Crystal, Symmetry, System, Method, N↑ − N↓ summed over all Hf atoms [electrons], N↑ − N↓ summed over all O atoms [electrons], N↑ − N↓ summed over all Si atoms [electrons], N↑ − N↓ summed over all W atoms [electrons]
monoclinic HfO2, P21/c, "Si on Hf's site next to W on Hf's site, charge 0, spin 1, about C1 symmetry", r2SCAN on HSE06 geometries, 0.07, 0.43, 0.01, 1.49